Computed values

DFT-r2SCAN predicts that a Si dangling bond with N_3 back-bonding and an added F, near the Si3N4-on-GaN(1-100) interface (within non-crystalline Si3N4, 4.5 Å from interface no. 1) (remark: one site in one model; shallow levels aren't counted; a lower structure may be missing) has a lowest-energy charge state over the entire GaN bandgap of 0.00 e.